First-principles data

r2SCAN meta-GGA predicts that Ti₇GeO₁₆ (012̄) [P1] has a surface energy of 1.05 J/m2.

r2SCAN meta-GGA predicts that the (211) facet of chromium (Cr) [Pm3̄n] (no spin) has a surface energy of 3.77 J/m2. As measured, Cr (bcc, Im-3m) has a mean surface energy of 2.32 J/m² (value for 0 K).

r2SCAN meta-GGA gives the (100) surface of Y3CoRh [P21/m] a surface energy of 1.01 J/m2.

r2SCAN meta-GGA gives the (310) facet of Sr-Au-Al compound Sr₃Au₄Al₄ [I4̄3m] a surface energy of 0.92 J/m2.